DFT results

| crystal | method | remark | EHO − E_VBM(bulk) [eV] | energy of the lowest empty state relative to the bulk conduction-band edge [eV] |
|---|---|---|---|---|
| Σ25 (430)[001] symmetric tilt grain boundary in rock-salt MgO | r²SCAN | from thin grains and few k-points, so it can be tenths of an eV off; the two grains' band edges are offset, which narrows the gap; may depend on the cell's size | 0.72 | -0.55 |
| the (-112) twin boundary in β-Ga2O3 | r²SCAN | from thin grains and few k-points, so it can be tenths of an eV off; the two grains' band edges are offset, which narrows the gap | -0.04 | 0.10 |